With binary-encounter-Bethe (BEB) theory on Hartree-Fock orbitals with an ωB97M-V threshold, we obtain for gaseous CoCp(PH3) (name: (cyclopentadienyl)(phosphine)cobalt) (remark: not checked against measurements; Hartree-Fock's electronic state may differ from DFT's) a ⟨σ_ion v⟩ for Maxwellian electrons at kT_e = 2 eV of 1.2e-15 m³/s, a ⟨σ_ion v⟩ for Maxwellian electrons at kT_e = 3 eV of 6.4e-15 m³/s, a ⟨σ_ion v⟩ for Maxwellian electrons at kT_e = 5 eV of 3.1e-14 m³/s and a ⟨σ_ion v⟩ for Maxwellian electrons at kT_e = 10 eV of 1.4e-13 m³/s.
Calculations on gaseous GeMe2I2 (name: diiododimethylgermane) with binary-encounter-Bethe (BEB) theory on Hartree-Fock orbitals with an ωB97M-V threshold (remark: not checked against measurements) yield a ⟨σ_ion v⟩ for Maxwellian electrons at kT_e = 2 eV of 8.8e-16 m³/s, a ⟨σ_ion v⟩ for Maxwellian electrons at kT_e = 3 eV of 6.3e-15 m³/s, a ⟨σ_ion v⟩ for Maxwellian electrons at kT_e = 5 eV of 3.6e-14 m³/s and a ⟨σ_ion v⟩ for Maxwellian electrons at kT_e = 10 eV of 1.6e-13 m³/s.
With binary-encounter-Bethe (BEB) theory on Hartree-Fock orbitals with an ωB97M-V threshold, we obtain for gaseous MoO2Cl2(OH2) (name: aquadichlorodioxomolybdenum) (remark: not checked against measurements; Hartree-Fock's electronic state may differ from DFT's) a ⟨σ_ion v⟩ for Maxwellian electrons at kT_e = 2 eV of 1.2e-16 m³/s, a ⟨σ_ion v⟩ for Maxwellian electrons at kT_e = 3 eV of 1.4e-15 m³/s, a ⟨σ_ion v⟩ for Maxwellian electrons at kT_e = 5 eV of 1.2e-14 m³/s and a ⟨σ_ion v⟩ for Maxwellian electrons at kT_e = 10 eV of 7.8e-14 m³/s.
With binary-encounter-Bethe (BEB) theory on Hartree-Fock orbitals with an ωB97M-V threshold, we obtain for gaseous ZrCl3I (name: trichloroiodozirconium) (remark: not checked against measurements; Hartree-Fock's electronic state may differ from DFT's) a ⟨σ_ion v⟩ for Maxwellian electrons at kT_e = 2 eV of 4.4e-16 m³/s, a ⟨σ_ion v⟩ for Maxwellian electrons at kT_e = 3 eV of 3.8e-15 m³/s, a ⟨σ_ion v⟩ for Maxwellian electrons at kT_e = 5 eV of 2.6e-14 m³/s and a ⟨σ_ion v⟩ for Maxwellian electrons at kT_e = 10 eV of 1.3e-13 m³/s.
Calculations on gaseous SbF3 (name: antimony trifluoride) with binary-encounter-Bethe (BEB) theory on Hartree-Fock orbitals with an ωB97M-V threshold (remark: not checked against measurements) yield a ⟨σ_ion v⟩ for Maxwellian electrons at kT_e = 2 eV of 2.8e-17 m³/s, a ⟨σ_ion v⟩ for Maxwellian electrons at kT_e = 3 eV of 3.5e-16 m³/s, a ⟨σ_ion v⟩ for Maxwellian electrons at kT_e = 5 eV of 3.5e-15 m³/s and a ⟨σ_ion v⟩ for Maxwellian electrons at kT_e = 10 eV of 2.6e-14 m³/s.
With binary-encounter-Bethe (BEB) theory on Hartree-Fock orbitals with an ωB97M-V threshold, we obtain for gaseous BiBr (name: bismuth monobromide) (remark: not checked against measurements) a ⟨σ_ion v⟩ for Maxwellian electrons at kT_e = 2 eV of 8.8e-16 m³/s, a ⟨σ_ion v⟩ for Maxwellian electrons at kT_e = 3 eV of 5.1e-15 m³/s, a ⟨σ_ion v⟩ for Maxwellian electrons at kT_e = 5 eV of 2.4e-14 m³/s and a ⟨σ_ion v⟩ for Maxwellian electrons at kT_e = 10 eV of 9.4e-14 m³/s.
Calculations on gaseous Ta(SH)3 (name: tris(sulfanyl)tantalum) with binary-encounter-Bethe (BEB) theory on Hartree-Fock orbitals with an ωB97M-V threshold (remark: not checked against measurements; Hartree-Fock's electronic state may differ from DFT's; a ground state's spin is unsure) yield a ⟨σ_ion v⟩ for Maxwellian electrons at kT_e = 2 eV of 8.9e-16 m³/s, a ⟨σ_ion v⟩ for Maxwellian electrons at kT_e = 3 eV of 5.6e-15 m³/s, a ⟨σ_ion v⟩ for Maxwellian electrons at kT_e = 5 eV of 3.1e-14 m³/s and a ⟨σ_ion v⟩ for Maxwellian electrons at kT_e = 10 eV of 1.4e-13 m³/s.
With binary-encounter-Bethe (BEB) theory on Hartree-Fock orbitals with an ωB97M-V threshold, we obtain for gaseous Mo(O)H (name: hydridooxomolybdenum) (remark: not checked against measurements; Hartree-Fock's electronic state may differ from DFT's) a ⟨σ_ion v⟩ for Maxwellian electrons at kT_e = 2 eV of 3.1e-16 m³/s, a ⟨σ_ion v⟩ for Maxwellian electrons at kT_e = 3 eV of 2e-15 m³/s, a ⟨σ_ion v⟩ for Maxwellian electrons at kT_e = 5 eV of 1.1e-14 m³/s and a ⟨σ_ion v⟩ for Maxwellian electrons at kT_e = 10 eV of 5e-14 m³/s.